{"compound": "W4SeS7", "space_group": "Cm", "method": "PBE+D3(BJ)", "direction-averaged hole mass mh (harmonic mean) [m₀]": 0.657}